{"compound": "Si2N2O", "system": "lattice O atom given an initial recoil energy, sinoite phase, lattice parameters c < b < a, knock-on atom bound to 2 Si, supercell of 200 atoms at 0 K, launched with 13.1 eV roughly 3° from [0-10] and 100° from head-on toward a bonded neighbour, single run", "method": "HSE06 on r2SCAN geometries", "remark": "not checked against measurements", "excess potential energy ΔE_pot over the pristine lattice at the trajectory's highest-energy snapshot [eV]": 12.19}
{"compound": "gas-phase dissociative electron attachment e⁻ + TiCp2Cl2 → TiCpCl2 + Cp⁻", "method": "PBE0-D3(BJ)//ωB97X-D3(BJ)", "remark": "not checked against measurements", "thermochemical onset at 0 K [eV]": 0.51}
{"compound": "SiMe3Cl adsorbed on α-quartz SiO2(0001) with 9.7 geminal silanols per nm²", "system": "molecular adsorption, coverage 0.70 nm⁻²", "method": "RPBE-D3//r2SCAN+rVV10", "remark": "the same calculation in r2SCAN+rVV10 missed its lab check", "E_ads (negative for stable adsorption) [eV]": -0.33}
{"compound": "gallium zinc oxide (amorphous, 2 Ga per 1 Zn)", "system": "Ga atom (bonded to 4 O at 1.82 to 1.93 Å) (the higher in coupling of 2 such), quenched structure 2, no defects", "method": "r2SCAN", "remark": "such values missed their lab check; a learned potential made the glass", "C_Q (e²qQ/h) of ⁷¹Ga [MHz]": 25.3, "electric-field-gradient (EFG) asymmetry η": 0.45}
{"compound": "amorphous InGaZnO4 (cooled at 3 K/ps)", "system": "In atom (with a share of the trapped electrons; neighbours O at 2.13, 2.20, 2.23, 2.35 and 2.46 Å; nearest metal Ga at 2.72 Å; 3.21 Å from the defect) at interstitial H (charge -1; as a hydroxyl; nearest metals Ga at 2.6 Å, Ga at 2.6 Å, Zn at 3.1 Å, Zn at 3.1 Å and Zn at 3.2 Å)", "method": "r2SCAN ΔSCF", "remark": "not checked against measurements; a learned potential made the glass; metals trap two of the electrons, and in HSE06 such forms are almost never as stable as charge +1; includes a lasting rearrangement of the glass; without the cell's charged background, about 0.2 eV higher per unit of positive charge", "In 3d core-level binding energy shift relative to the In average in the defect-free film [eV]": -0.27}
{"compound": "near-interface Si dangling bond with three O neighbours in SiO2 on the polar 4H-SiC surfaces", "system": "in a-SiO2 4.6 Å from interface 1, the Si-face 4H-SiC(0001)/a-SiO2 interface", "method": "HSE06", "remark": "one site in one model", "net spin polarization N↑ − N↓ in charge state 0 [Bohr magnetons]": 1, "Si–O bond length, the shortest bond of the Si atom, in charge state 0 [Å]": 1.617, "intrinsic atomic orbital charge, Si atom, q = 0 [e]": 1.38, "highest Hirshfeld atomic spin density, on Si, q = 0 [Bohr magnetons]": 0.69}
{"compound": "an isolated pair of neutral As and Sn atoms", "system": "lowest electronic state found, relative to the separate atoms", "method": "scalar-relativistic r2SCAN", "remark": "not checked against measurements", "two-body interaction energy at 0.3 Å separation [eV]": 9942.0, "two-body interaction energy at 0.35 Å separation [eV]": 6710.2, "two-body interaction energy at 0.4 Å separation [eV]": 4747.4, "two-body interaction energy at 0.45 Å separation [eV]": 3350.7, "two-body interaction energy at 0.5 Å separation [eV]": 2399.1, "two-body interaction energy at 0.6 Å separation [eV]": 1335.7}
{"compound": "dissociation of Mo(HBr)(NH2)Br3* into Mo(NH2)Br3* and HBr* on Mo/N-terminated β-Mo2N(001)", "method": "harmonic transition-state theory on rev-vdW-DF2", "remark": "this method missed its lab check on barriers", "log10 k_fwd (s⁻¹) at 200 °C": 11.2, "log10 k_fwd (s⁻¹) at 300 °C": 11.6, "log10 k_fwd (s⁻¹) at 400 °C": 11.9, "log10 of the reverse rate constant in s⁻¹ at 300 °C, per site at unit coverages": 9.9}
{"compound": "the reaction CH3CH2CH2CH3* → CH3CH2CH2CH2* + H* on Si-terminated C54-TiSi2(111)", "method": "harmonic transition-state theory on RPBE//rev-vdW-DF2", "remark": "the reactant is unbound in this method, so this means little", "log10 k_fwd (s⁻¹) at 200 °C": -6.3, "log10 k_fwd (s⁻¹) at 300 °C": -3.3, "log10 k_fwd (s⁻¹) at 400 °C": -1.1}
{"compound": "an O vacancy near the interface of amorphous HfO2 on amorphous InGaZn4O7", "system": "1.0 Å into the amorphous HfO2 from interface 1, total charge 0, reaction: the O vacancy + H2 → 2 H on its cations", "method": "RPBE", "remark": "one path at one site in one model; not checked against measurements", "IS energy referenced to the separated reactants, neutral site and gas-phase H2 [eV]": 0.87, "energy at the top of the minimum-energy path relative to the unreacted neutral site and isolated H2 [eV]": 0.99, "formation energy of the final state from the neutral site and gas-phase H2 [eV]": -0.34}
{"compound": "gas-phase MoClI fragmenting into MoCl and atomic iodine", "method": "B2GP-PLYP-D3(BJ)//ωB97X-D3(BJ)", "remark": "not checked against measurements", "bond strength (BDE, 0 K) [eV]": 2.76}
{"compound": "alpha-Al2O3", "space_group": "R-3c", "system": "Zn_Al, charge 0, spin 1/2, about C1 symmetry, nucleus: Zn with 6 O at 1.92 to 2.12 Å, part of the defect, 2.08 Å from the atom with the most spin", "method": "HSE06", "⁶⁷Zn quadrupolar coupling constant CQ [MHz]": 34.4, "EFG asymmetry (Vxx − Vyy)/Vzz": 0.39, "spin-up minus spin-down electron count in the atom's Voronoi cell [electrons]": 0.127, "PAW-sphere s spin population of the atom [electrons]": -0.016, "Np↑ − Np↓ in the atom's PAW sphere [electrons]": -0.018, "atomic d spin population ρd (PAW sphere) [electrons]": 0.161}